DFT results

Formula; Space group; Case; Functional; Remark; Result
reaction Ru(CH2CHCHCH2)(PhEt)* → Ru(PhEt)* + CH2CHCHCH2* on Ru(0001) precovered with 7.5 CO per nm²; -; 1.59 nm² cell, PhEt: ethylbenzene; harmonic transition-state theory on optB88-vdW//rev-vdW-DF2; "the same calculation in rev-vdW-DF2 missed its lab check on clean surfaces' barriers; an adsorbate's ring lies on the surface, and has nearly left its metal; an adsorbed state may be short-lived; a lower path may have been missed; only an estimate, as no saddle converged; may be too fast, as any rise to the separated fragments isn't counted"; "log10 kf(200 °C) in s⁻¹ 1.5; log10 kf(300 °C) in s⁻¹ 4.3; log10 kf(400 °C) in s⁻¹ 6.3"
m-hafnium oxide; -; Nb-Al pair (Nb_Hf–Al_Hf), charge +1, spin 1/2, about C1 symmetry, nucleus: Nb with 7 O at 1.94 to 2.27 Å, part of the defect, 4.04 Å from the atom with the most spin; r2SCAN on HSE06 geometries; a lower, rearranged state exists; ∫(ρ↑ − ρ↓) dV over the atom's Voronoi cell -0.001 electrons
niobium trialuminide (NbAl3); I4/mmm, #139; D022 structure, [111] tensile loading, all other stress components relaxed to zero; r²SCAN; past the first instability in r2SCAN; "true stress at 15% tensile strain 23.0 GPa; true stress at 17.5% tensile strain 23.5 GPa; true stress at 20% tensile strain 23.6 GPa; true stress at 22.5% tensile strain 23.5 GPa; true stress at 25% tensile strain 23.5 GPa; true stress at 27.5% tensile strain 23.1 GPa"
bare iridium (111) substrate; -; "band of the rock of CH2 bonded to C and Ir (mixed with the rock of CH3 bonded to C; one mode per cell) at the reacting site after the step ZnEt2 → ZnEt* + Et*, cell covering 1.0 square nanometres"; rev-vdW-DF2; "not checked against measurements; the product may have lower forms"; IR intensity per cell from the dynamic dipole normal to the surface 0.0 km/mol